{"compound": "Cd3HgS3Se", "space_group": "P3m1", "system": "neutral selenium self-interstitial, 32-atom cell, from the pure elements", "method": "PBE", "remark": "doubtful: it includes the strain energy of another functional's geometry", "formation energy E_f [eV]": 1.65}
{"compound": "Y2PCl3", "space_group": "P4/mmm", "system": "substitutional oxygen impurity at the phosphorus site, 1 in 4", "method": "revPBE", "D(E) averaged from about 0.4 eV below to about 0.4 eV above E_F [states/eV per atom]": 0.143}
{"compound": "wolframite InTaO4", "space_group": "P2/c", "system": "(010) surface, 11.6 Å film", "method": "optB86b-vdW", "remark": "doubtful: it includes the strain energy of another functional's geometry", "surface energy γ [J m⁻²]": 1.03}
{"compound": "WMoS4", "space_group": "Pm", "method": "PET-OMat-S (machine-learned potential)", "remark": "doubtful: it includes the strain energy of another functional's geometry", "ΔH_f [eV atom⁻¹]": -0.83}
{"compound": "ilmenite-type ZnSnO3", "space_group": "R-3", "method": "WC", "remark": "doubtful: it includes the strain energy of another functional's geometry", "ΔH_f [eV atom⁻¹]": -1.58}
{"compound": "Cs2ClI", "space_group": "R-3m", "system": "neutral chlorine self-interstitial, 28-atom cell", "method": "r2SCAN", "theoretical maximum bandgap in the neighbourhood of the Fermi energy [eV]": 4.173, "theoretical E_LUMO − E_HOMO [eV]": 0.000}
{"compound": "β-Ge3N4", "space_group": "P63/m", "system": "(0001) surface, 6.2 Å film", "method": "PET-MAD-S 1.6 (machine-learned potential)", "surface energy γ [J m⁻²]": 2.18}
{"compound": "ZnPS3", "space_group": "C2/m", "method": "r2SCAN+D3(BJ)", "volume [Å³ per atom]": 19.6}